Computed values

According to r²SCAN with HSE06 band edges, interstitial Cu (Cuᵢ) in delafossite YCuO₂ in R3̄m, no. 166 has an unpaired-spin count for q = +1 of 0.00, an unpaired-spin count for q = 0 of 1 and an unpaired-spin count for q = -1 of 0.00. At the r²SCAN+rVV10 with HSE06 band edges level, an Ag monovacancy (V_Ag) in tetragonal AgMg₂GaTe₄ in I4̄2m, no. 121 (remark: further charges may be stable) shows an unpaired-spin count for q = 0 of 1 and an unpaired-spin count for q = -1 of 0.00. At the r²SCAN with HSE06 band edges level, N on Se's site in SrCuScSe2S in Cmcm (remark: further charges may be stable) shows an unpaired-spin count for q = 0 of 1 and an unpaired-spin count for q = -1 of 0.00. At the r²SCAN with HSE06 band edges level, Mn on Sn's site in La2SnS5 in Pbam (remark: further charges may be stable) shows an unpaired-spin count for q = 0 of 3 and an unpaired-spin count for q = -1 of 4. At the r²SCAN+rVV10 with HSE06 band edges level, a substitutional O impurity at the S site (O_S) in orthorhombic Ta₂Sb₂S₇ in Imm2, no. 44 (4d site at (0, 0.11, 0.85)) shows an unpaired-spin count for q = +1 of 1 and an unpaired-spin count for q = 0 of 0.00. According to r²SCAN with HSE06 band edges, interstitial N in Mg2VN3 in Cmc21 has an unpaired-spin count for q = +1 of 0.00, an unpaired-spin count for q = 0 of 1 and an unpaired-spin count for q = -1 of 0.00. At the r²SCAN with HSE06 band edges level, La on Sc's site in La2ScAlO6 in P21/c (remark: further charges may be stable) shows an unpaired-spin count for q = +1 of 1 and an unpaired-spin count for q = 0 of 0.00. According to r²SCAN with HSE06 band edges, an Au-on-Sr antisite defect (Au_Sr) in tetragonal SrAu₂O₄ in I4₁/a, no. 88 has an unpaired-spin count for q = +1 of 0.00, an unpaired-spin count for q = 0 of 1 and an unpaired-spin count for q = -1 of 0.00. At the r²SCAN with HSE06 band edges level, a Ta monovacancy (V_Ta) in orthorhombic ZnTa₂O₆ (4c site (0, 0.78, 0.25)) shows an unpaired-spin count for q = +3 of 2, an unpaired-spin count for q = +2 of 1, an unpaired-spin count for q = +1 of 0.00, an unpaired-spin count for q = 0 of 1, an unpaired-spin count for q = -1 of 2 and an unpaired-spin count for q = -5 of 0.00. At the r²SCAN with HSE06 band edges level, H at an interstitial site (Hᵢ) in monoclinic ZnRhF₅ in C2/c, no. 15 shows an unpaired-spin count for q = +1 of 0.00, an unpaired-spin count for q = 0 of 1 and an unpaired-spin count for q = -1 of 0.00. At the r²SCAN+rVV10 with HSE06 band edges level, a substitutional Cl impurity at the O site (Cl_O) in alphaII-VO(PO₄) (2c site (0.25, 0.25, 0.75)) (remark: further charges may be stable) shows an unpaired-spin count for q = +1 of 0.00 and an unpaired-spin count for q = 0 of 1. At the r²SCAN with HSE06 band edges level, interstitial Na (Naᵢ) in triclinic ordered K₁.₂₅Na₀.₇₅MoO₄ in P1, no. 1 (remark: further charges may be stable) shows an unpaired-spin count for q = +1 of 0.00 and an unpaired-spin count for q = 0 of 1.